HfF₄(100) + 1 HfF₄ unit, reaction Hf* + 4 F* + 4 SiH4(g) → HfH4(g) + 4 SiH3F(g) at the added Hf atom (originally bonded to 6 F), lateral cell area of 1.52 nm² by ωB97M-V//r2SCAN+rVV10 (remark: r2SCAN+rVV10 missed its lab check on which materials etch) => overall reaction energy per atom removed 6.76 eV
decomposition of surface-bound N₂H₄ to surface-bound NH₂NH and H on Mo(321) with 7.2 coadsorbed Cl atoms per nm², simulation cell of 1.11 nm² in the surface plane by rev-vdW-DF2 (remark: this method missed its lab check on clean surfaces' barriers) => activation barrier from the adsorbed reactant 0.64 eV, reverse activation barrier from the separately adsorbed products 1.20 eV, energy of the transition state less that on the clean surface, both relative to the gas 0.13 eV
gaseous Ir(Me-amd)(C2H4), name: (N,N'-dimethylacetamidinato)(ethylene)iridium by binary-encounter-Bethe (BEB) theory on G0W0 levels//ωB97X-D3(BJ) (remark: not checked against measurements) => total electron-impact ionization cross section at 50 eV 30.8 Å², total electron-impact ionization cross section at 70 eV 31.9 Å², total electron-impact ionization cross section at 100 eV 30.7 Å², total electron-impact ionization cross section at 200 eV 24.1 Å², total electron-impact ionization cross section at 500 eV 14.0 Å², total electron-impact ionization cross section at 1000 eV 8.47 Å²
MgZnO₂ (Pmc2₁) containing 6.6×10²⁰ cm⁻³ Al dopants on Mg sites (Al occupancy of 3.12% of the Mg sites), chemically ordered alloy, periodic neutral impurities, r2SCAN lattice of the undoped host, spin-orbit coupling neglected by r2SCAN (remark: not checked against measurements) => dopant scattering potential for electrons (rms matrix element times cell volume, between states 0.56 Å⁻¹ apart and 0.78 eV from the band edge) 56 eV Å³
dimerized Ge(100)-(2×1) with one terminal Ge-H bond per dimer atom, etch step (*Ge)2GeF2 + HF(g) + NH3(g) → (*Ge)GeF3 + *GeH + NH3(g) (HF breaking the Ge-Ge back bond, with NH3 as the proton's relay; once the site has reacted with 1 HF), periodic slab with a lateral area of 1.28 nm² by rev-vdW-DF2//r2SCAN+rVV10 (remark: r2SCAN+rVV10 missed its lab check on barriers) => activation barrier (from the adsorbed state) 1.45 eV, transition-state energy (relative to the separated reactants) 0.30 eV, reverse barrier (from the adsorbed products) 0.60 eV
bare Ru(0001), surface Ru atom (bonded to 9 Ru, and to Hf of the adsorbate; 0.1 Å below the adsorbate-free surface's top heavy atom) beside intact adsorbed Hf(OiPr)4, coverage 0.63 per nm² by r2SCAN ΔSCF on r2SCAN+rVV10 geometries (remark: its lab check passed, but had no case like this) => core-level Ru 3d5/2 binding energy (from the Fermi level, calibrated to one measured line) 279.48 eV, core-level Ru 3d5/2 binding-energy shift (relative to the substrate's own line) -0.52 eV, initial-state part of the Ru 3d5/2 shift (relative to the substrate's own line) -0.57 eV, final-state (screening) part of the Ru 3d5/2 shift (relative to the substrate's own line) 0.05 eV
amorphous ternary oxide containing gallium and zinc in a mole ratio of 1 to 2, O atom (bonded to 1 Ga and 2 Zn; 3.33 Å from the defect) at an O vacancy (charge +2; the missing O was bonded to 3 Zn; nearest metals Zn at 2.1 Å, Zn at 2.7 Å, Zn at 2.7 Å, Ga at 3.2 Å and Zn at 3.3 Å) by r2SCAN (remark: such values missed their lab check; a learned potential made the glass; includes a lasting rearrangement of the glass) => quadrupole coupling C_Q of ¹⁷O 5.35 MHz, field-gradient asymmetry η 0.70
TiSi (Pnma), gold dopant on a silicon site by r2SCAN (remark: not checked against measurements) => solution energy (against bulk Au and bulk Si) 1.53 eV
HfO₂ (Pca2₁) doped with Sn at 6.25% of the cation sublattice, (111) film, biaxial strain ε = -2%, one Hf₃₀Sn₂O₆₄ quasirandom cell, lowest-lying unconstrained +P to −P path found, 32 f.u. by r2SCAN+rVV10 (remark: not checked against measurements) => switching barrier 28.1 meV per formula unit
Si(111) with a full monolayer of CH₃ in on-top sites, N atom (in N2O; bonded to N, and to C of the surface) of reacted N2O (turned into CH3N2O (with CH3 from the slab, on Si)), adsorbed at a surface density of 0.87 × 10¹⁴ per cm² by PBEsol ΔSCF on r2SCAN+rVV10 geometries (remark: other products may be lower; less sure, as electrons probably drifted into a level that the hole pulls down) => core-level N 1s binding energy (from the vacuum level of the adsorbate-free surface, calibrated to one measured line) 403.47 eV
HfB₂ (P6/mmm), vacancy-mediated nickel diffusion, occupying the Hf lattice site, associated with a missing Hf atom by RPBE on r2SCAN geometries (remark: not checked against measurements; may not be converged with the cell's size) => solute-vacancy binding energy (positive if they attract) -0.27 eV
Ga₂O₃ in the amorphous phase, O atom (bonded to 3 Ga; 1.94 Å from the defect) at interstitial H (charge +1; as a hydroxyl; nearest metals Ga at 2.5 Å, Ga at 2.5 Å, Ga at 2.8 Å, Ga at 2.9 Å and Ga at 3.2 Å) by LAK on r2SCAN geometries (remark: such values missed their lab check; a learned potential made the glass; includes a lasting rearrangement of the glass) => quadrupole coupling C_Q of ¹⁷O 4.39 MHz